| Crystal | Space group | Case | Theory | Remark | Result |
|---|---|---|---|---|---|
| Nd₂YTaN₄ | C2/c | - | r²SCAN | - | modulus of rigidity (G) 117 GPa; tensile modulus 288 GPa |
| Mg₃ZnTe₄ | I4̄2m | - | r²SCAN | - | net magnetization 0.00 μ_B/atom |
| Fe₃CrN₄ | P4̄m2 | - | r²SCAN | - | maximum on-site magnetic moment 3.16 μ_B; magnetisation μ_0M 0.26 T; unsigned degree of spin polarisation at E_F 68 %; E(lowest non-FM order) − E(FM) -234 meV per magnetic atom |
| Mn3Pt5 | Cmmm | - | r²SCAN | - | maximum on-site magnetic moment 4.04 μ_B; magnetisation μ_0M 0.42 T; unsigned degree of spin polarisation at E_F 18 %; E(lowest non-FM order) − E(FM) -132 meV per magnetic atom |
| Ir₂BeSi | P4/mmm | H in an interstitial position (Hᵢ) | r²SCAN | - | interstitial hydrogen binding energy -1.69 eV; excess volume of the cell with one added H atom over the pristine cell 4.5 Å3; H-induced change in net cell magnetic moment (one atom added) 0.00 μ_B |
| Ni₂B | I4/mcm | (1 0 1) slab, no spin | r²SCAN | - | workfunction 4.89 eV |
| Ra₂ScPaO₆ | Fm3̄m | - | r²SCAN | - | crystallographic density D_x 8.49 g cm⁻³; energy above the convex hull of competing phases -87 meV/atom; cohesive energy per atom 6.60 eV atom⁻¹ |
| Zr2Se | Pnnm | - | r²SCAN | - | surface energy of the most stable facet and termination 0.84 J/m²; WF of the most easily formed facet in its most stable termination 3.61 eV |
| RbTiO₃ | P1̄ | (0 0 1) slab | r²SCAN | - | surface energy γ 0.29 J/m² |
| CuGeSi3As3 | Pmn21 | - | r²SCAN | - | mean atomic volume 20.9 A^3/atom |
| Ni₂Cu₃Zn₄Sn | R3m | (0001) slab | r²SCAN | on the Cu side of (0001), next to Cu and Zn | final-state energy for H₂ dissociation onto adjacent sites (r2SCAN) -0.13 eV |
| CsHg₄In₂Ga₃Se₆S₆ | P1 | - | r²SCAN | - | crystallographic density D_x 5.68 g cm⁻³; cohesive energy per atom 2.88 eV atom⁻¹ |
| PtTe | R3̄m | - | r2SCAN+rVV10 | - | net magnetization 0.00 μ_B/atom |
| ZnHf₄S₈ | F4̄3m | - | HSE | - | calculated energy band gap 0.00 eV |
| K₂CuCl₃ | Pnma | - | r2SCAN+rVV10 | - | modulus of rigidity (G) 13 GPa; tensile modulus 34 GPa |
| ScNiAs | P6₃/mmc | - | r²SCAN | another defect is cheaper | formation energy of the most stable exchange antisite pair 3.09 eV |